Calculated properties

Task: estimate the the learned potential PET-MAD, at its own relaxed structure and not DFT's result for In2Mo3O8 (P6_3mc).
Answer: volume in a learned potential, at its own relaxed structure 12.03 Å³ per atom, formation energy in a learned potential, at its own relaxed structures -1.905 eV per atom and energy above rivals in a learned potential, at its own relaxed structures 32 meV per atom